DFT results

BaAg2SiSe2S2 (Fmm2, orthorhombic) / r²SCAN+rVV10 / volume: 24 Å³/atom
Zr-Nb-Mn compound Zr2NbMn9 (R-3m, rhombohedral) / DFT (r2SCAN) / volume: 16 Å³/atom
CrTa2O5N (Pc) / r²SCAN+U / volume: 11 Å³/atom
cesium lanthanum yttrium selenide Cs2LaYSe4 (P2/m, monoclinic) / r²SCAN+rVV10 / volume: 34 Å³/atom